crystal  symmetry  case  theory  lattice strain perpendicular to the (001) planes [%]
YMnFeGe2  I-4m2, #119  ε_biax = -0.75% in the (001) plane  GGA-PBEsol  0.842
BaVNiP2  I-4m2, #119  ε_biax = -2% in the (001) plane  GGA-PBEsol  2.064
Ba4Co4SiGe3  I4mm, #107  ε_biax = -0.5% in the (001) plane  r²SCAN  0.407
tetragonal Mo2B  -  ε_biax = +0.5% in the (001) plane  r²SCAN  -0.418